Simulation summary

Calculations on an O interstitial defect near the Al₂O₃–GaN(0001) interface (0.0 Å into the GaN from interface 2, the N face, (000-1), of GaN against Al2O3, bonded to 3 Ga at charge +2, bonded to 3 Al at charge -2) with hybrid DFT (HSE06) (remark: one site in one model; a metastable level; includes a wider rearrangement of the stack; the defect moves or rebonds away from this site; its depth differs with its charge; this method missed its lab check) yield a trap energy E_T − E_v in GaN band-edge reference, vertical transition +2 → +1 of 2.64 eV, a relaxation energy after the vertical transition from charge +2 to +1 of 0.89 eV, a trap energy E_T − E_v in GaN band-edge reference, vertical transition +1 → +2 of 0.87 eV, a relaxation energy after the vertical transition from charge +1 to +2 of 0.88 eV and a mass-weighted atomic displacement on charge capture or emission, ΔQ (+2/+1) of 2.1 amu^½ Å. With hybrid DFT (HSE06), we obtain for an N vacancy near the interface of SiO2 on GaN(1-100) (3.3 Å into the GaN from interface 1, at a site bonded to 4 Ga) (remark: one site in one model; this method missed its lab check; includes rebonding) a trap energy E_T − E_v in GaN band-edge reference, vertical transition +1 → 0 of 3.88 eV, a relaxation energy after the vertical transition from charge +1 to 0 of 0.86 eV, a trap energy E_T − E_v in GaN band-edge reference, vertical transition 0 → +1 of 1.93 eV, a relaxation energy after the vertical transition from charge 0 to +1 of 1.10 eV and a mass-weighted atomic displacement on charge capture or emission, ΔQ (+1/0) of 6.7 amu^½ Å. With hybrid DFT (HSE06), we obtain for V_Ga near the interface of pseudomorphic Al₀.₂₅Ga₀.₇₅N on GaN(0001) (1.6 Å into Al₀.₂₅Ga₀.₇₅N off interface 1, where GaN presents its Ga face (0001) to Al₀.₂₅Ga₀.₇₅N, 4×N coordination) (remark: one site in one model; a metastable level; a broken-symmetry spin state; this method missed its lab check) a trap energy E_T − E_v in GaN band-edge reference, vertical transition +1 → 0 of 1.04 eV, a relaxation energy after the vertical transition from charge +1 to 0 of 0.36 eV, a trap energy E_T − E_v in GaN band-edge reference, vertical transition 0 → +1 of 0.33 eV, a relaxation energy after the vertical transition from charge 0 to +1 of 0.35 eV and a mass-weighted atomic displacement on charge capture or emission, ΔQ (+1/0) of 1.5 amu^½ Å. Calculations on vacant N site near the boundary between Si₃N₄ and GaN(11̄00) (0.5 Å into GaN from interface 2, local environment 3 Ga + 1 Si) with hybrid DFT (HSE06) (remark: one site in one model; this method missed its lab check) yield a trap energy E_T − E_v in GaN band-edge reference, vertical transition 0 → -1 of 3.27 eV, a relaxation energy after the vertical transition from charge 0 to -1 of 0.82 eV, a trap energy E_T − E_v in GaN band-edge reference, vertical transition -1 → 0 of 1.66 eV, a relaxation energy after the vertical transition from charge -1 to 0 of 0.78 eV and a mass-weighted atomic displacement on charge capture or emission, ΔQ (0/-1) of 2.9 amu^½ Å. With hybrid DFT (HSE06), we obtain for a near-interface V_Ga at Al₂SiO₅/GaN(0001) (0.8 Å deep in GaN from interface 1, the Ga-polar (0001) face of GaN in contact with Al₂SiO₅, coordinated by 3 N and 1 O) (remark: one site in one model; a metastable level; a broken-symmetry spin state; this method missed its lab check; includes rebonding) a trap energy E_T − E_v in GaN band-edge reference, vertical transition +1 → 0 of 2.99 eV, a relaxation energy after the vertical transition from charge +1 to 0 of 1.58 eV and a mass-weighted atomic displacement on charge capture or emission, ΔQ (+1/0) of 11.5 amu^½ Å. Calculations on an H interstitial defect near the HfO₂–GaN(0001) interface (interface 2: HfO₂ on the (0001̄) N-terminated face of GaN, site 5.1 Å into the GaN, bonded to 1 N at q = +1, to 3 Ga at q = -1) with hybrid DFT (HSE06) (remark: one site in one model; a metastable level; this method missed its lab check) yield a trap energy E_T − E_v in GaN band-edge reference, vertical transition 0 → -1 of 2.94 eV, a relaxation energy after the vertical transition from charge 0 to -1 of 1.12 eV, a trap energy E_T − E_v in GaN band-edge reference, vertical transition -1 → 0 of 0.93 eV, a relaxation energy after the vertical transition from charge -1 to 0 of 0.89 eV and a mass-weighted atomic displacement on charge capture or emission, ΔQ (0/-1) of 2.6 amu^½ Å. With hybrid DFT (HSE06), we obtain for a Ga vacancy near the interface of pseudomorphic Al0.5Ga0.5N on GaN(0001) (1.0 Å into the GaN from interface 1, the Ga face, (0001), of GaN against Al0.5Ga0.5N, at a site bonded to 4 N) (remark: one site in one model; a metastable level; a broken-symmetry spin state; this method missed its lab check) a trap energy E_T − E_v in GaN band-edge reference, vertical transition +1 → 0 of 1.04 eV, a relaxation energy after the vertical transition from charge +1 to 0 of 0.38 eV, a trap energy E_T − E_v in GaN band-edge reference, vertical transition 0 → +1 of 0.18 eV, a relaxation energy after the vertical transition from charge 0 to +1 of 0.47 eV and a mass-weighted atomic displacement on charge capture or emission, ΔQ (+1/0) of 1.5 amu^½ Å.